Computed values

Calculations on Al on Hf's site next to a vacancy of O in monoclinic HfO2 (P21/c) (charge 0, spin 1/2, on the O site with 3 Hf at a mean 2.08 Å, about C1 symmetry, nucleus: O with 3 Hf at 2.06 to 2.10 Å, 2.1 Å from the atom with the most spin) with HSE06 yield an isotropic ¹⁷O hyperfine coupling a of -7.14 MHz, an axial ¹⁷O hyperfine coupling b (A∥ = a + 2b) of -3.32 MHz, a quadrupole coupling eQVzz/h of ¹⁷O of -1.28 MHz, a field-gradient asymmetry η of 0.80, a net spin on the atom (in its Voronoi cell) of 0.054 electrons and a net s spin on the atom (in its PAW sphere) of 0.001 electrons. Calculations on HI adsorbed on the (110) facet of Mo5Si3 with Si as the terminating layer with rev-vdW-DF2 (remark: some starts fell apart, so it may be short-lived) yield a zero-point energy change on adsorption of 0.04 eV, a net Bader charge on the adsorbate of 0.05 e, a work function change on adsorption (one adsorbate per 1.01 nm²) of -0.68 eV and a highest harmonic wavenumber of the adsorbate of 1734 cm-1. With rev-vdW-DF2//r²SCAN+rVV10, we obtain for Mo(CO)6 adsorbed on a full inhibitor layer of trimethoxy(phenyl)silane (bound by SiPh(OMe)3 + H* → SiC8H11O2* + CH4O; 2.1 per nm²), less one molecule per cell, on a-SiO2 with a surface OH coverage of 4.1 per nm² (1.45 nm² surface unit cell) (remark: not checked against measurements; one patch of a glass that a learned potential made; the reference layer relaxed to a lower form; the slab has a lower form) a molecular adsorption energy (negative if bound) of -0.66 eV. Calculations on the gas-phase dissociative electron attachment e⁻ + SnMe3(NSi2H6) → SnMe2(NSi2H6) + CH3⁻ with r²SCAN-D4//ωB97X-D3(BJ) (remark: not checked against measurements) yield a thermochemical threshold energy at 0 K of 2.78 eV. With r²SCAN + T-matrix and Boltzmann transport, we obtain for Si on Al's site in wurtzite AlN (P63mc) (charge +1, no free-carrier scattering, 1e20 defects/cm³) (remark: this method missed its lab check on dopants that give free carriers; the defect's scattering is probably a little low) a mean phonon-defect scattering rate (2 THz) of 0.021 ns⁻¹, a mean phonon-defect scattering rate (3 THz) of 0.12 ns⁻¹, a mean phonon-defect scattering rate (4 THz) of 0.45 ns⁻¹, a mean phonon-defect scattering rate (6 THz) of 3.3 ns⁻¹, a mean phonon-defect scattering rate (8 THz) of 21 ns⁻¹ and a mean phonon-defect scattering rate (12 THz) of 20 ns⁻¹. Calculations on Si3Ge:Sn (P-4m2, [Sn] = 7.5×10²⁰ cm⁻³, 6.25% of Ge sites) (atomically ordered alloy, neutral dopants on a regular lattice, r2SCAN cell of the dopant-free crystal) with r2SCAN (remark: not checked against measurements) yield a mean linear lattice strain if the cell were freed of 0.250 %, a lattice strain along c if the cell were freed of 0.260 %, a lattice strain perpendicular to c if the cell were freed of 0.246 %, a linear lattice strain per dopant density of 3.32 Å³ and a calculated change in the band gap from the dopants' lattice strain alone of 0.016 eV. With rev-vdW-DF2, we obtain for CHNC adsorbed on the Ir(111) surface a shortest bond from adsorbate C to surface Ir of 1.96 Å, a longest C-N bond length within the adsorbate of 1.37 Å and a C-H bond length within the adsorbate of 1.10 Å. With HISS, we obtain for vacant O site near the junction of SiO2 with the (111) surface of Si (interface 2, depth 1.0 Å into a-SiO2, 2 silicon neighbors) (remark: one site in one model; not converged with the cell's size; the same calculation in HSE06 missed its lab check) an effective correlation energy U (charge +1) of -1.94 eV. With PBE0-D3(BJ)//ωB97X-D3(BJ), we obtain for the gas-phase ion-pair formation e⁻ + Hdmae → (CH3)2NCH2CH2⁺ (rearranged) + OH⁻ + e⁻ (parent molecule: 2-dimethylaminoethanol) (remark: not checked against measurements) a thermochemical threshold energy at 0 K of 7.10 eV. With LAK ΔSCF on r²SCAN geometries, we obtain for an O atom (neighbours In at 2.11 Å (which has 4 O), In at 2.16 Å (6 O), In at 2.17 Å (5 O), In at 2.33 Å (6 O); 2.71 Å from the defect) at interstitial H (charge -1; as H on metal; nearest metals In at 1.8 Å, In at 2.1 Å, In at 2.7 Å, Zn at 3.1 Å and Zn at 3.4 Å) in amorphous ternary oxide containing indium and zinc in a mole ratio of 2 to 1 (remark: not checked against measurements; a learned potential made the glass; usually not the lowest form at this charge; without the cell's charged background, about 0.2 eV higher per unit of positive charge) a core-level O 1s binding-energy shift (relative to its element's mean in the defect-free film) of 0.11 eV. With RPBE//r²SCAN+rVV10, we obtain for the etch step (*N)SiF3 + HF(g) + NH3(g) → *NH + NH3(g) + SiF4(g) (HF breaking the last Si-N back bond, with NH3 as the proton's relay; once the site has reacted with 2 HF; the site also has a dative bond to *NH2) on amorphous Si3N4 with 4.3 NH2 and 4.3 NH per nm² (at the Si that starts bonded to F at 1.61, F at 1.61, F at 1.63, N at 1.73 and N at 2.15 Å, whose 1.73 Å bond breaks, 1.16 nm² cell) (remark: not checked against measurements; one patch of a glass that a learned potential made; one site of one small amorphous model; the surface is metastable, as it has a lower form) a co-adsorption energy of both molecules before reaction (negative if bound) of -0.68 eV. Calculations on wurtzite AlN with Ca on 16.7% of the cation sites and Si on 16.7% of the cation sites ((0001) film at -2% biaxial strain, one quasi-random Al32Ca8Si8N48 cell) with r2SCAN (remark: the same calculation in r2SCAN+rVV10 missed its lab check; functionals disagree widely) yield an electromechanical coupling kt² of 0.3 %. With PBE0-D3(BJ), we obtain for the gas-phase reaction SiH2(NEt2)2 → SiH(NEt2) + HNEt2 (remark: not checked against measurements) an activation enthalpy at 298 K (one step) of 266.8 kJ/mol and an activation entropy at 298 K and 1 bar (one step) of -8 J/(mol K). Calculations on the gas-phase dissociative electron attachment e⁻ + SbH2(NMe2) → SbH2⁻ + NMe2 with r²SCAN-D4//ωB97X-D3(BJ) (remark: not checked against measurements) yield a thermochemical threshold energy at 0 K of 0.52 eV. Calculations on an H interstitial near the interface of fully strained Al0.25Ga0.75N on GaN(0001) (2.5 Å into the Al0.25Ga0.75N from interface 1, the Ga face, (0001), of GaN against Al0.25Ga0.75N, bonded to 1 N at charge +1, bonded to 3 Ga at charge -1) with HSE06 (remark: one site in one model; one charge is only metastable; this method missed its lab check) yield a transition level above valence band of GaN (+1/0) of 3.57 eV, a transition level below conduction band of GaN (+1/0) of -0.36 eV, a transition level above valence band of Al0.25Ga0.75N (+1/0) of 3.77 eV and a transition level below conduction band of Al0.25Ga0.75N (+1/0) of -0.05 eV. With HSE06 ΔSCF on r²SCAN geometries, we obtain for the Ge_Si–Cl_i complex in Si-I (charge +1, atom: Ge with 4 Si at 2.36 to 2.41 Å, part of the defect) (remark: such values missed their lab check; one k-point can split like atoms by about 0.3 eV) a core-level Ge 2p binding-energy shift (relative to Ge on Si's site at charge 0) of 0.33 eV.